First-principles data

Compound; Space group; Case; Theory; Remark; Result
the reaction RuH(PF3)* → Ru(PF3)* + H* on Al-terminated RuAl(100); -; -; optB88-vdW//rev-vdW-DF2; the same calculation in rev-vdW-DF2 missed its lab check; activation energy from the adsorbed reactant 0.77 eV
a-InGaZnO (In:Ga:Zn = 5:1:6); -; "Zn atom (bonded to 5 O; 3.89 Å from the defect) at an O vacancy holding one H (charge -1; as H on metal; the missing O was bonded to 4 In; nearest metals In at 1.7 Å, In at 2.2 Å, In at 2.3 Å, In at 2.6 Å and In at 3.7 Å)"; r2SCAN; "such values missed their lab check; a learned potential made the glass; it may ionize in a larger cell; metals trap two of the electrons, and in HSE06 such forms are almost never as stable as charge +1"; "QCC C_Q for Zn-67 -8.1 MHz; EFG asymmetry parameter η 0.89"
aqueous Si(BH3⁻)(SiH3)(OH)-H; -; before any attack on the bond shown by the dash; B3LYP-D4/C-PCM; continuum solvation is poor at so high a charge; silicon–hydrogen separation along the bond to the leaving group 1.510 Å
gas-phase ligand-exchange reaction IrCl(CO)3 + Zn(C2H5)2 → Ir(C2H5)(CO)3 + Zn(C2H5)Cl; -; -; ωB97X-D3(BJ); -; "length of the first reactant's iridium–chlorine bond undergoing reaction 2.33 Å; Mayer bond order (MBO) of the reactive Ir–Cl bond in the first reactant 0.75; Hirshfeld charge q_Ir in reactant 1 0.00 e; r(Zn-C) for the reacting bond of reactant 2 1.96 Å; second-reactant Mayer bond order for the Zn–C bond that undergoes reaction 0.97; Hirshfeld charge of the zinc atom in the second reactant 0.48 e"
a-InGaZnO (In:Ga:Zn = 4:1:1); -; In atom (bonded to 5 O at 2.07 to 2.25 Å), sample 1, generated by quenching, no defect introduced; LAK on r²SCAN geometries; "such values missed their lab check, which had only other elements; a learned potential made the glass"; QCC C_Q for In-115 -215 MHz
Y-substituted wurtzite ZnO (cation-site fraction 8.33%) with compensating cation vacancies (cation-site fraction 4.17%); -; relaxed lattice parameters and positions (zero stress), one Zn42Y4O48 SQS, no configurational averaging; PBEsol; not checked against measurements; c-axis longitudinal acoustic velocity with piezoelectric stiffening 5.84 km/s
In2O3 in the amorphous state; -; "O atom (bonded to 3 In; 2.60 Å from the defect) at interstitial H (charge -1; as H on metal; nearest metals In at 1.9 Å, In at 2.0 Å, In at 2.9 Å, In at 3.0 Å and In at 3.2 Å)"; r2SCAN; "such values missed their lab check; a learned potential made the glass; usually not the lowest form at this charge"; "¹⁷O quadrupolar coupling constant C_Q 5.41 MHz; EFG asymmetry parameter η 0.81"
Ru; P63/mmc, no. 194; Pd(Ru) defect; r²SCAN + defect scattering theory; -; "direction-averaged residual resistivity per atomic percent in the dilute limit 2.21 μΩ cm per at.%; a-axis residual resistivity per atomic percent in the dilute limit 2.41 μΩ cm per at.%; c-axis residual resistivity per atomic percent in the dilute limit 1.81 μΩ cm per at.%"
gas-phase silylation Al(CH3CH(CH3)O)(CH3)2 + SiH4 → Al(CH3CH(CH3)O)(SiH3)(CH3) + CH4; -; -; transition-state theory with Eckart tunneling on CCSD(T)//ωB97X-D3(BJ); not checked against measurements; "decadic logarithm of the reaction rate constant in cm³ per molecule per second at 100 °C in the high-pressure limit -35.5; decadic logarithm of the reaction rate constant in cm³ per molecule per second at 200 °C in the high-pressure limit -31.0; decadic logarithm of the reaction rate constant in cm³ per molecule per second at 300 °C in the high-pressure limit -27.9; decadic logarithm of the reaction rate constant in cm³ per molecule per second at 400 °C in the high-pressure limit -25.8"
prereaction complex for gas-phase formation of MoH(SiHCl2)(CO)5 from Mo(CO)5 and SiH2Cl2 by oxidative addition (OA); -; spin singlet; PW6B95-D3(BJ)//ωB97X-D3(BJ); not checked against measurements; H(298 K) − ΣH(free reactants, 298 K) -61.6 kJ mol⁻¹
Al(CH2CHCH2)I(ads) on RhAl(110) with Al/Rh termination; -; -; rev-vdW-DF2; -; internal Al-I bond length of the adsorbate 2.68 Å
adsorbed C2H2 on Ir(111); -; -; rev-vdW-DF2; -; "shortest C–Ir bond length between adsorbate and surface 2.03 Å; length of the longest C-H bond within the adsorbed species 1.10 Å; r(C–C) within the adsorbate 1.41 Å"
gaseous Au(N2)⁻; -; singlet, anion of: (dinitrogen)gold; ωB97X-D3(BJ); -; center-to-ligand Au-N separation 4.132 Å
pair of neutral Na and Cr atoms in vacuum; -; lowest-energy state found, μ > 0 for Cr(δ+) polarity; scalar-relativistic r²SCAN; -; "electric dipole moment μ(r = 1 Å) -1.69 D; electric dipole moment μ(r = 1.1 Å) -1.54 D; electric dipole moment μ(r = 1.2 Å) -3.37 D; electric dipole moment μ(r = 1.3 Å) -3.58 D; electric dipole moment μ(r = 1.4 Å) -2.95 D; electric dipole moment μ(r = 1.5 Å) -2.41 D"
aqueous conversion of [GeCl3(OH)2]⁻ (trigonal bipyramidal, singlet) to [GeCl3(OH)2(H2O)]⁻ (octahedral, singlet); -; liquid water as the balancing species; LC-ωPBE-D3(BJ)/SMD//B3LYP-D4 with no outer waters; not checked against measurements; standard Gibbs energy change at 25 °C 33.6 kJ mol⁻¹
gas-phase reaction Ir(hfac)(cod) + H2 → IrH(cod) + Hhfac; -; cod: 1,5-cyclooctadiene, hfac: hexafluoroacetylacetonato; r²SCAN-D4//PBE0-D3(BJ); "not checked against measurements; the saddle lies below the separated products; oxidative addition wasn't searched"; H_TS − ΣH(separated reactants) at 298 K, one step 88.2 kJ mol⁻¹
amorphous InGaZnO4 of low density (5.24 g/cm³); -; "O atom (bonded to 2 In and 1 Zn; to 2 In, 1 Ga and 1 Zn without the defect; 3.57 Å from the defect) at interstitial H (charge +1; as a hydroxyl; nearest metals Ga at 2.4 Å, Zn at 2.4 Å, In at 3.1 Å, Ga at 3.3 Å and Ga at 3.3 Å)"; HSE06 on r²SCAN geometries; "such values missed their lab check; a learned potential made the glass"; ¹⁷O quadrupolar coupling constant C_Q 5.30 MHz
gas-phase reaction Ta(NtBu)(OiPr)3 → Ta(NtBu)(OiPr)2 + OiPr; -; -; ωB97M-V//PBE0-D3(BJ); not checked against measurements; "enthalpy of bond dissociation at 298 K 483.3 kJ mol⁻¹; reaction free energy at 298 K and 1 bar 415 kJ mol⁻¹; reaction free energy at 500 K and 1 bar 367 kJ mol⁻¹; reaction free energy at 700 K and 1 bar 320 kJ mol⁻¹"
gaseous TiCp(NMe2); -; name: (cyclopentadienyl)(dimethylamido)titanium; r²SCAN-D4//ωB97X-D3(BJ); "not checked against measurements; a ground state's spin is unsure; more diffuse functions might bind the anion more"; "electron affinity (adiabatic) 0.28 eV; anion vertical detachment energy 0.37 eV"
low quartz (SiO2); -; Cr(Si) defect, charge -1, spin 3/2, about C2 symmetry, nucleus: O with 1 Si at 1.57 Å and 1 Cr at 1.85 Å, 1.85 Å from the atom with the most spin, mean of 2 alike; PBEsol on HSE06 geometries; -; "isotropic part of the ¹⁷O hyperfine tensor -7.57 MHz; electron–nuclear dipolar coupling constant T for ¹⁷O (A∥ = A_iso + 2T) -2.26 MHz; ¹⁷O nuclear quadrupole coupling e²Qq/h -2.84 MHz; ∫(ρ↑ − ρ↓) dV over the atom's Voronoi cell 0.071 electrons"
NiAl; Pm-3m; free-standing 1.29 nm thick (100) film, 9 atomic layers, both faces Al-terminated, with 6.1 N atoms/nm² adsorbed in an ordered layer on the top face, 300 K, current along [011]; RPBE on rescaled r²SCAN geometries; not checked against measurements; "ballistic conductance per unit width at E − E_F = -0.2 eV 14.1 G₀/nm; ballistic conductance per unit width at E − E_F = -0.1 eV 14.0 G₀/nm; ballistic conductance per unit width at E − E_F = +0.1 eV 15.0 G₀/nm; ballistic conductance per unit width at E − E_F = +0.2 eV 14.8 G₀/nm"
bare Co(0001); -; "surface Co atom (bonded to 9 Co, and to Ga of the adsorbate; level with the adsorbate-free surface's top heavy atom; one of 3 alike) beside reacted GaEt3 (split into C4H10Ga (on Co) and C2H5 (on Co)), coverage 1.19 per nm²"; r²SCAN ΔSCF on r²SCAN+rVV10 geometries; "its lab check passed, but had no case like this; other products may be lower; about the mean of a spin-split line"; "Co 2p3/2 chemical shift referenced to the substrate's own Co 2p3/2 line -0.10 eV; initial-state component of the Co 2p3/2 binding energy shift with respect to the substrate line -0.13 eV; ΔBE_final(Co 2p3/2) vs. substrate peak 0.03 eV"
a-HfO2 (6.7 OH/nm²); -; reaction OH* + pyrrole → NC4H4* + H2O, 1.19 nm² periodic slab, gas held at 10 Pa; transition-state theory on rev-vdW-DF2//r²SCAN+rVV10; "this method missed its lab check on sticking probabilities; an approximate top, which may be no true saddle; one patch of a glass that a learned potential made"; "lg(r_net / s⁻¹) per site, competing pathways excluded, T = 150 °C -4.3; lg(r_net / s⁻¹) per site, competing pathways excluded, T = 250 °C -2.7; lg(r_net / s⁻¹) per site, competing pathways excluded, T = 350 °C -1.7; lg(r_net / s⁻¹) per site, competing pathways excluded, T = 450 °C -0.9"
solid Zn(tmeda)(C3F5O2)(Et) (C3F5O2 has SMILES O=C([O-])C(F)(F)C(F)(F)F); -; molecular crystal, sp. gr. P21/c, Z(primitive) = 4; rev-vdW-DF2; -; "mean bond length ⟨d(Zn–O)⟩ 2.031 Å; mean bond length ⟨d(Zn–C)⟩ 1.978 Å; mean bond length ⟨d(Zn–N)⟩ 2.165 Å; shortest intermolecular C···H distance 2.67 Å; shortest intermolecular H···H distance 2.13 Å; shortest intermolecular O···H distance 2.46 Å"